{"compound": "TlInF3", "space_group": "C2/m", "system": "(010) surface, 8.7 Å film", "method": "r2SCAN", "ionization energy [eV]": 5.7}
{"compound": "HgZn2Se3", "space_group": "Cc", "system": "(010) surface, 6.2 Å film", "method": "HSE03", "ionization energy [eV]": 6.0}
{"compound": "MgSnBi2(110)", "space_group": "I-42d", "system": "11.9 Å film", "method": "r2SCAN", "ionization energy [eV]": 4.6}
{"compound": "AuAsTe(001)", "space_group": "C2/m", "system": "6.6 Å film", "method": "HSE06", "ionization energy [eV]": 5.0}
{"compound": "CsKCd2Sb2(11-20)", "space_group": "P-3m1", "system": "4.8 Å film", "method": "HISS", "ionization energy [eV]": 3.4}
{"compound": "Cs2BaCd2Te4(010)", "space_group": "C2/m", "system": "4.7 Å film", "method": "HSE06", "ionization energy [eV]": 4.7}
{"compound": "ZnBr2", "space_group": "I-42d", "system": "(110) surface, 6.1 Å film", "method": "SOGGA", "ionization energy [eV]": 6.9}
{"compound": "SnGe3Se3Te(11-20)", "space_group": "R3m", "system": "4.0 Å film", "method": "LDA", "ionization energy [eV]": 5.0}
{"compound": "Fr2SnI4", "system": "(100) film, about 12 Å thick (on the ordered crystal's own axes)", "method": "r2SCAN", "ionization energy [eV]": 4.7}
{"compound": "Th2N2S", "space_group": "P-3m1", "system": "(11-20) surface, 15.9 Å film", "method": "r2SCAN+SOC", "ionization energy [eV]": 3.7}
{"compound": "Cs2HgSnTe4(100)", "space_group": "I-42m", "system": "4.5 Å film", "method": "HSE06", "ionization energy [eV]": 5.4}
{"compound": "KLiS(100)", "space_group": "P4/nmm", "system": "8.5 Å film", "method": "HISS", "ionization energy [eV]": 4.8}
{"compound": "Sn2InSbSe5", "space_group": "Cmc21", "system": "two-dimensional crystal, 2 layers", "method": "LDA", "ionization energy [eV]": 4.7}
{"compound": "ordered InSe0.75S0.25", "system": "neutral missing indium atom (v_In) (site 8 of 8) in a sheet, 32-atom cell", "method": "HSE03", "remark": "doubtful", "ionization energy [eV]": 6.0}
{"compound": "LaY3S6(010)", "space_group": "P21/m", "system": "4.0 Å film", "method": "r2SCAN", "ionization energy [eV]": 6.4}
{"compound": "Ba2SnTe3", "space_group": "C2/c", "system": "(001) surface, 9.0 Å film", "method": "r2SCAN", "ionization energy [eV]": 4.0}